Simulation summary

Within LDA, the (100) surface of WTi5C6 in C2/m (6.4 Å film) is found to have an E_vac − E_F of 4.34 eV.
The (010) surface of HfNbAl6 in C2/m (3.9 Å film) was studied in r²SCAN, where its E_vac − E_F equals 4.23 eV.
As measured, Pd (Fm-3m) has a work function of 5.1 eV (clean surface in vacuum). palladium(001) (17.7 Å film) was studied in GGA-PBEsol, where its E_vac − E_F equals 5.15 eV.
WZrC₂(112̄0) in #187 (9.1 Å film) was studied in GGA-PBEsol, where its E_vac − E_F equals 3.42 eV.
MoW₂(101̄0) in #164 (3.8 Å film) was studied in LDA, where its E_vac − E_F equals 4.53 eV.
Sc₄YN₅(100) in #12 (4.7 Å film) was studied in GGA-PBE, where its E_vac − E_F equals 3.81 eV.
The (010) surface of TiWSi4 in Amm2 (5.0 Å film) was studied in r²SCAN, where its E_vac − E_F equals 4.76 eV.
Within GGA-PBE, the (10-10) surface of AlCu in R-3m (5.6 Å film) is found to have an E_vac − E_F of 4.37 eV.
The (001) surface of B20 MnSi in P213 (9.0 Å film) was studied in GGA-PBEsol, where its E_vac − E_F equals 4.34 eV.
Within GGA-PBE, the point defect Au_Sn in a sheet of TiMgSnTe₄ (1 in 4) (remark: doubtful) is found to have an E_vac − E_F of 4.79 eV.
Within LDA, the (111) surface of L12 MnNi3 in Pm-3m (8.2 Å film) is found to have an E_vac − E_F of 4.85 eV.
Within GGA-PBEsol, Zn substituting for Bi (4-fold site) in a sheet of Bi2OS2 (1 in 8) (remark: doubtful) is found to have an E_vac − E_F of 5.36 eV.
zirconium dodecaboride(001) in #225 (7.4 Å film) was studied in LDA, where its E_vac − E_F equals 5.60 eV.
Within PBE+D3(BJ), a 2D form of VMoS₄ in #59 (2 layers) is found to have an E_vac − E_F of 5.95 eV.
Within r²SCAN, the (100) surface of HfTa4C5 in C2/m (13.7 Å film) is found to have an E_vac − E_F of 4.48 eV.
The point defect Bi_Te in a sheet of Al₂TeSe (1 in 9) was studied in GGA-PBEsol (remark: doubtful), where its E_vac − E_F equals 4.87 eV.
The (110) surface of Ta2V3CN4 in I4/mmm (4.2 Å film) was studied in r²SCAN, where its E_vac − E_F equals 3.26 eV.
Within GGA-PBEsol, FeNi(110) in #123 (5.1 Å film) is found to have an E_vac − E_F of 4.71 eV.
pyrite-type copper diselenide(001) (6.0 Å film) was studied in LDA, where its E_vac − E_F equals 5.43 eV.
Within GGA-PBEsol, W₃GeSi₅(100) in #42 (6.8 Å film) is found to have an E_vac − E_F of 4.43 eV.
NbTaC₂(112̄0) in #187 (9.2 Å film) was studied in GGA-PBEsol, where its E_vac − E_F equals 3.62 eV.
Within GGA-PBEsol, Pd₂GeSi(100) in #31 (6.9 Å film) is found to have an E_vac − E_F of 4.53 eV.
Al₂Sc₃N₅(100) in #12 (4.4 Å film) was studied in r²SCAN, where its E_vac − E_F equals 3.28 eV.
Within GGA-PBEsol, fct PtCo(110) (9.4 Å film) is found to have an E_vac − E_F of 5.23 eV.
Within GGA-PBE, Al₃NiRu(110) in #107 (8.6 Å film) is found to have an E_vac − E_F of 4.58 eV.
Within LDA, Mo₂Nb(100) in #69 (6.3 Å film) is found to have an E_vac − E_F of 4.10 eV.
Within GGA-PBEsol, the (010) surface of lautite (CuAsS) in #62 (7.5 Å film) is found to have an E_vac − E_F of 5.05 eV.
Within GGA-PBEsol, TaTiSi₄(010) in #38 (3.5 Å film) is found to have an E_vac − E_F of 4.71 eV.
Within GGA-PBEsol, a thin film exposing the (001) face of titanium monocarbide (about 13 Å thick, with Zr for the outermost Ti) is found to have an E_vac − E_F of 3.67 eV.
Pt₂TiZrSi₂(100) in #31 (3.9 Å film) was studied in GGA-PBE, where its E_vac − E_F equals 4.31 eV.
Within GGA-PBE, a (001) film of MnSe (about 8 Å thick) (remark: not the ground state) is found to have an E_vac − E_F of 4.35 eV.
Within r2SCAN+SOC, TiHf₂CN₂(110) in #139 (8.9 Å film) is found to have an E_vac − E_F of 2.57 eV.